{"compound": "Sc₂FeAl", "space_group": "P4/mmm", "method": "r²SCAN", "C11 [GPa]": 103, "C12 [GPa]": 75.9, "C13 [GPa]": 57.4, "C33 [GPa]": 103, "C44 [GPa]": 54.9, "C66 [GPa]": 69.3}
{"compound": "ZnMn3O10", "space_group": "P1", "method": "r2SCAN+U+rVV10", "C55 [GPa]": 3.8, "C15 [GPa]": -0.4, "C16 [GPa]": -0.3}
{"compound": "SrPdCuSb₂", "space_group": "P4/nmm", "method": "r²SCAN", "C44 [GPa]": 15.0}
{"compound": "Sr₃RuO₆", "space_group": "P2₁/c", "method": "r²SCAN", "C66 [GPa]": 53.6, "C35 [GPa]": -17.2}
{"compound": "Ta₂VMn", "space_group": "P4/mmm", "method": "r²SCAN", "C33 [GPa]": 300}
{"compound": "Bi5In2O12", "space_group": "C2/m", "method": "r²SCAN", "C44 [GPa]": 21.2, "C25 [GPa]": -0.7}
{"compound": "PdPt₅", "space_group": "P4/mmm", "method": "r²SCAN", "C44 [GPa]": 76.8}
{"compound": "MnCo3Ge2", "space_group": "P-3m1", "method": "r²SCAN", "C33 [GPa]": 189}
{"compound": "TbVO₃", "space_group": "P2₁/c", "method": "r2SCAN+U", "C11 [GPa]": 340, "C12 [GPa]": 118, "C13 [GPa]": 139, "C22 [GPa]": 298, "C23 [GPa]": 168, "C33 [GPa]": 333}
{"compound": "Ba8PdPtAg2", "space_group": "P2/m", "method": "r²SCAN", "C11 [GPa]": 23.0, "C13 [GPa]": 12.7}
{"compound": "Co₂NiInN", "space_group": "P4/mmm", "method": "r²SCAN", "C44 [GPa]": 24.1}
{"compound": "VNi₂Zn", "space_group": "Fm-3m", "method": "r²SCAN", "remark": "elastically unstable", "C11 [GPa]": 188, "C12 [GPa]": 194, "C44 [GPa]": 124}
{"compound": "LaCoGa", "space_group": "C2/m", "method": "r²SCAN", "C25 [GPa]": 1.5}
{"compound": "Ba₄Zn₃Si₅", "space_group": "P-6m2", "method": "r²SCAN", "C12 [GPa]": 33.3}
{"compound": "Mo15Se19", "space_group": "R-3c", "method": "r²SCAN", "C44 [GPa]": 28.8, "C14 [GPa]": 13.7}
{"compound": "Nb₂WMn", "space_group": "P4/mmm", "method": "r²SCAN", "C12 [GPa]": 79.9, "C66 [GPa]": 69.3}
{"compound": "Nb₄VW₃", "space_group": "Pmmm", "method": "r²SCAN", "C55 [GPa]": 41.7}
{"compound": "Ca2Co2Ga3", "space_group": "C2/m", "method": "r²SCAN", "C22 [GPa]": 119}
{"compound": "TiMnFeSb", "space_group": "F-43m", "method": "r²SCAN", "remark": "elastically unstable", "C11 [GPa]": 53.7, "C44 [GPa]": 58.1}
{"compound": "RhPd₂In₃", "space_group": "P4/mmm", "method": "r²SCAN", "C11 [GPa]": 166, "C12 [GPa]": 132}
{"compound": "MgNi3B", "space_group": "Pm-3m", "method": "r²SCAN", "C44 [GPa]": 46.5}
{"compound": "Ag₄ZnPd₃O₈", "space_group": "C2/m", "method": "r²SCAN", "C46 [GPa]": 0.4}
{"compound": "Sr2Rh3PdSn4", "space_group": "P-4m2", "method": "r²SCAN", "C44 [GPa]": 15.7}
{"compound": "NbI₃", "space_group": "C2/c", "method": "r2SCAN+rVV10", "C44 [GPa]": 9.1, "C55 [GPa]": 9.1, "C66 [GPa]": 9.4, "C15 [GPa]": 0.4, "C25 [GPa]": -0.1, "C35 [GPa]": -0.2}
{"compound": "CrIrGa2", "space_group": "Fm-3m", "method": "r²SCAN", "remark": "elastically unstable", "C11 [GPa]": 125}
{"compound": "Sr₂Cu₄SnSb₃", "space_group": "P-4m2", "method": "r²SCAN", "C44 [GPa]": 16.2}
{"compound": "V₇Co", "space_group": "I4/mmm", "method": "r²SCAN", "C11 [GPa]": 266, "C12 [GPa]": 168, "C13 [GPa]": 136}
{"compound": "Zr₂Fe₇", "space_group": "C2/m", "method": "r²SCAN", "C35 [GPa]": -7.4}
{"compound": "YMgZn3", "space_group": "Cmcm", "method": "r²SCAN", "C66 [GPa]": 16.5}
{"compound": "monoclinic perovskite LaVO₃", "method": "r2SCAN+U", "C46 [GPa]": -1.4}
{"compound": "AgFeO₄", "space_group": "P-1", "method": "r2SCAN+U", "C44 [GPa]": 44.5, "C55 [GPa]": 53.0, "C66 [GPa]": 38.4, "C14 [GPa]": 10.5, "C15 [GPa]": -13.8, "C16 [GPa]": 6.8}
{"compound": "Ni3Rh2B2", "space_group": "C2/m", "method": "r²SCAN", "C46 [GPa]": 2.3}